NiPS(010) slab (Pca2₁), 11.0-Å-thick slab by DFT (PBEsol) -> density of states within about 0.2 eV of the Fermi level 0.502 states/eV per atom